Calculated properties

| compound | symmetry | functional | shear modulus [GPa] | Young's modulus [GPa] |
|---|---|---|---|---|
| Zr2KSe4 | P21/m | r²SCAN+rVV10 | 20 | 50 |